Simulation summary

According to PET-OMAD-S (machine-learned potential), Zr₃Hf₂N₅ (R-3m) (+1% uniaxial strain along [010]) has a mean atomic volume of 11.7 Å^3/atom.
At the LDA (VWN) level, Ga₄Ti₅ (P6₃/mcm) shows a calculated E_gap of 0.00 eV.
In the lab, unstrained SnO2 (rutile, P42/mnm) shows a highest zone-centre phonon of 776 cm⁻¹ (single crystal, B2g, Raman). At the SevenNet-0 (machine-learned potential) level, rutile tin dioxide (+2% biaxial strain in the (110) plane) (remark: without LO-TO splitting) shows a maximum zone-center phonon frequency (no LO-TO splitting) of 667 cm-1.
At the GGA-PBEsol level, Ag₈Na₂Te₃Se₃ (Pmm2) shows a ρ of 6.797 g/cm³, a ⟨dNN⟩ of 2.776 Å, an a-axis length of 4.147 Å, a b of 10.66 Å, a lattice constant c of 8.447 Å and a Na-site bond length averaged over the 20 nearest neighbours of 3.822 Å.
At the GGA-PBEsol level, AlGaSb₂ (R3m) (+1.2% biaxial strain in the (0001) plane) shows an a-axis length of 4.396 Å, a lattice constant c of 21.14 Å, a ρ of 4.792 g/cm³, a ⟨dNN⟩ of 2.664 Å, a minimum distance from Al to its nearest neighbors of 2.673 Å and a longest Al–X distance (X = first-shell neighbor) of 2.681 Å.
At the WC level, a 2D slab of ZrSSe (+1.6% biaxial strain in its plane) shows a CBM effective mass of 0.46 m_e.
According to SCAN, pyrochlore bismuth ruthenate (+1% biaxial strain in the (001) plane, other dimensions held) has a calculated E_gap of 0.00 eV.
At the GGA-PBE level, anatase hafnium oxide (I4₁/amd) (-3% biaxial strain in the (001) plane, other dimensions held) shows a ΔE vs. the undeformed cell of 40.23 meV/atom and an average in-plane normal stress (+ tensile, − compressive) of -15.90 GPa.